Computed values

Crystal  System  Method  Remark  Result
clean Rh(111)  ordered monolayer of the thiol C11H25NS (R-SH → RS* + ½ H2, R = 11-aminoundecyl), 4.6 molecules per nm², 2 per cell  rev-vdW-DF2  not checked against measurements  monolayer formation energy per molecule from the uncoated substrate and the vapor (negative values favorable) -2.85 eV; energy change per unit area on reaction of the gas with the uncoated surface (negative if energy is released) -13.1 eV/nm²; Φ_bare 5.46 eV
clean Pt(111)  ordered monolayer of the thiol C12H23F3S (R-SH → RS* + ½ H2, R = 12,12,12-trifluorododecyl), 3.75 molecules per nm², 1 per cell  rev-vdW-DF2  not checked against measurements  monolayer formation energy per molecule from the uncoated substrate and the vapor (negative values favorable) -2.63 eV; energy change per unit area on reaction of the gas with the uncoated surface (negative if energy is released) -9.9 eV/nm²; Φ_bare 5.97 eV
bare (100)-oriented MgO surface  ordered monolayer of the thiol C18H38S (R-SH → RS* + H*, R = octadecyl, H* on a surface anion), 4.55 molecules per nm², 2 per cell  BEEF-vdW on rev-vdW-DF2 geometries  not checked against measurements; protons moved, so the layer isn't quite the equation's product  monolayer formation energy per molecule from the uncoated substrate and the vapor (negative values favorable) -1.36 eV
bare TiN(100)  ordered monolayer of the phosphonic acid C12H24F3O3P (R-PO(OH)2 → RPO3H* + ½ H2, R = 12,12,12-trifluorododecyl), 3.74 molecules per nm², 1 per cell  BEEF-vdW on rev-vdW-DF2 geometries  not checked against measurements  monolayer formation energy per molecule from the uncoated substrate and the vapor (negative values favorable) -3.30 eV; Φ_bare 3.15 eV